First-principles data

formula; symmetry; case; theory; average DOS within approximately ±0.4 eV of the Fermi level [states/eV per atom]
Nb2Ta3HfN6; P3m1, trigonal; -; DFT (PBEsol); 0.387
Nb3CN2; Pmmn, orthorhombic; -3% biaxial (001) strain at constant perpendicular cell length; DFT-LDA; 0.431